Computed values

MgFeMo2O8 (C2/m, no. 12); PBE+U; mean atomic volume 14.1 Å3/atom